{"compound": "orthorhombic CuSrBaGeSi₂", "space_group": "Fmmm", "method": "r2SCAN meta-GGA", "average Bader charge of Ba [e]": 1.23, "average Bader charge of Sr [e]": 1.38, "average Bader charge of Cu [e]": -0.40, "average Bader charge of Ge [e]": -0.95, "average Bader charge of Si [e]": -0.63}
{"compound": "orthorhombic PtBaP₂O₇", "space_group": "Pnma", "method": "r2SCAN shifted to the HSE06 gap", "calculated absorption onset relative to the band gap [eV]": 1.99, "direct absorption edge (α = 10 μm⁻¹) [eV]": 4.60, "absorption coefficient at 589 nm from direct transitions [per μm]": 0.00, "limiting efficiency of a 0.5-micrometre-thick solar cell based on the direct absorption spectrum [%]": 0.4}
{"compound": "tetragonal Sn₄Ag₃PtSr₂", "space_group": "P4̄m2", "method": "r2SCAN meta-GGA", "average Bader charge of Sr [e]": 1.44, "average Bader charge of Pt [e]": -1.19, "average Bader charge of Ag [e]": -0.56, "average Bader charge of Sn [e]": 0.00}
{"compound": "hexagonal Bi₂MnZr₃Hf₃", "space_group": "P6̄2m", "method": "r2SCAN meta-GGA", "average QTAIM atomic volume of Hf [Å^3]": 19.1, "average QTAIM atomic volume of Zr [Å^3]": 18.4, "average QTAIM atomic volume of Mn [Å^3]": 22.6, "average QTAIM atomic volume of Bi [Å^3]": 32.4}
{"compound": "triclinic C₁₉H₁₁NO₃", "space_group": "P1̄", "method": "HSE06 hybrid DFT", "calculated band gap E_g [eV]": 2.83}
{"compound": "tetragonal Zn₉Ni₂Ba", "space_group": "I4₁/amd", "method": "r2SCAN meta-GGA", "minimum Ni–Zn interatomic distance [Å]": 2.49, "minimum Ba–Zn interatomic distance [Å]": 3.37}
{"compound": "Bi2MgIrO6", "space_group": "P21/c", "method": "r2SCAN meta-GGA", "elastic modulus c46 [GPa]": 1.5}
{"compound": "orthorhombic SnGeTe₂", "space_group": "Pnma", "method": "r2SCAN+rVV10", "volume per atom [Å3/atom]": 33.6}
{"compound": "orthorhombic Y₄BTe₃", "space_group": "Cmmm", "method": "r2SCAN+rVV10", "absorptive part of the interband relative permittivity at 0.5 eV": 5.3, "absorptive part of the interband relative permittivity at 0.75 eV": 3.4, "absorptive part of the interband relative permittivity at 1 eV": 7.7, "absorptive part of the interband relative permittivity at 1.25 eV": 11, "absorptive part of the interband relative permittivity at 1.5 eV": 9.4, "absorptive part of the interband relative permittivity at 2 eV": 5.8}
{"compound": "rhombohedral RbZn₂BO₃Br₂", "space_group": "R32", "method": "r2SCAN with spin–orbit coupling", "spin splitting ΔE_VB [meV]": 0.00, "conduction-band spin splitting Δ_c [meV]": 0.00}
{"compound": "orthorhombic VP₃", "space_group": "Imm2", "method": "r2SCAN meta-GGA", "worst-axis ρ_0λ [×10⁻¹⁶ Ω m²]": 239}
{"compound": "rhombohedral Rb₈I₃BrCl₄", "space_group": "R3̄m", "method": "r2SCAN+rVV10", "electron effective mass m* [mₑ]": 0.40}
{"compound": "orthorhombic SnRh₈Sb₂", "space_group": "Immm", "method": "r2SCAN meta-GGA", "Drude plasma energy ħΩ_p [eV]": 2.72, "rms electron group velocity at E_F [×10⁵ m/s]": 3.02, "electrical resistivity times electron MFP [×10⁻¹⁶ Ω m²]": 22.6, "lowest free-carrier plasma energy [eV]": 2.45, "max. plasma freq. [eV]": 2.95, "electrical resistivity times electron mean free path (ρ·λ) for transport along the best axis [×10⁻¹⁶ Ω m²]": 20.3}
{"compound": "cubic GaFe₆La₁₂", "space_group": "Im3̄", "method": "r2SCAN meta-GGA", "La 5d partial density of states at the Fermi level per eV per La atom": 0.89, "La 4f partial density of states at the Fermi level per eV per La atom": 0.10, "Fe 3d partial density of states at the Fermi level per eV per Fe atom": 0.66, "Ga 4s partial density of states at the Fermi level per eV per Ga atom": 0.049, "Ga 4p partial density of states at the Fermi level per eV per Ga atom": 0.38}
{"compound": "orthorhombic Zn₂BaSi₂O₇", "space_group": "Cmcm", "method": "r2SCAN meta-GGA", "elastic modulus c11 [GPa]": 181, "elastic modulus c12 [GPa]": 81.3, "elastic modulus c13 [GPa]": 93.6, "elastic modulus c22 [GPa]": 92.2, "elastic modulus c23 [GPa]": 83.2, "elastic modulus c33 [GPa]": 142}
{"compound": "C6H11BrO2", "space_group": "P21/c", "method": "r2SCAN+rVV10", "4p orbital population per Br atom (occupied states)": 5.1, "centroid of the occupied Br 4p PDOS (E_VBM = 0) [eV]": -0.92}
{"compound": "LuAg(SO4)2", "space_group": "P21/m", "method": "r2SCAN meta-GGA", "4d orbital population per Ag atom (occupied states)": 9.9, "centroid of the occupied Ag 4d PDOS (E_VBM = 0) [eV]": -1.06, "5d orbital population per Lu atom (occupied states)": 1.2, "centroid of the occupied Lu 5d PDOS (E_VBM = 0) [eV]": -5.59, "4f orbital population per Lu atom (occupied states)": 14, "centroid of the occupied Lu 4f PDOS (E_VBM = 0) [eV]": -3.45}
{"compound": "orthorhombic Zn₅Cu₄La₂", "space_group": "Fmmm", "method": "r2SCAN meta-GGA", "magnitude of the Cu quadrupole coupling constant [MHz]": 15.2, "Cu NQR frequency ν_NQR (highest line) [MHz]": 8.10}
{"compound": "Ti4Ta2Si3C3", "space_group": "C2/c", "method": "r2SCAN meta-GGA", "average QTAIM atomic volume of Ti [Å^3]": 9.0, "average QTAIM atomic volume of Ta [Å^3]": 13.2, "average QTAIM atomic volume of Si [Å^3]": 19.5, "average QTAIM atomic volume of C [Å^3]": 12.0}
{"compound": "Bi2NiSbO8", "space_group": "Cmmm", "method": "r2SCAN+U", "minimum Sb–O interatomic distance [Å]": 2.00, "minimum Ni–O interatomic distance [Å]": 2.01, "minimum Bi–O interatomic distance [Å]": 2.13}
{"compound": "rhombohedral AlNi₂Y", "space_group": "R3̄m", "method": "r2SCAN meta-GGA", "minimum Ni–Al interatomic distance [Å]": 2.42, "minimum Y–Ni interatomic distance [Å]": 2.73}
{"compound": "monoclinic Zr₃Sr₂O₈", "space_group": "C2/m", "method": "r2SCAN with spin–orbit coupling", "E_g (r2SCAN+SOC) [eV]": 4.43}
{"compound": "monoclinic Sm₂SCl₄", "space_group": "C2/c", "method": "r2SCAN shifted to the HSE06 gap", "remark": "4f levels left out", "direct absorption edge (α = 1 μm⁻¹) [eV]": 4.67, "calculated absorption onset relative to the band gap [eV]": 0.08, "direct absorption edge (α = 10 μm⁻¹) [eV]": 4.78, "absorption coefficient at 589 nm from direct transitions [per μm]": 0.00, "limiting efficiency of a 0.5-micrometre-thick solar cell based on the direct absorption spectrum [%]": 0.0}
{"compound": "hexagonal RuMg₂LiH₇", "space_group": "P6₃/mmc", "method": "r2SCAN with spin–orbit coupling", "spin splitting ΔE_VB [meV]": 0.00, "coefficient α of the SOC-induced valence-band spin splitting [eV Å]": 0.00, "conduction-band spin splitting Δ_c [meV]": 0.00, "spin-splitting parameter α of the conduction band [eV Å]": 0.00}